Computed values

* PbMg2ZnSe4 (space group Pm, monoclinic): hybrid DFT (HSE06) (remark: without LO-TO splitting) highest-frequency Γ mode without LO–TO splitting 288 1/cm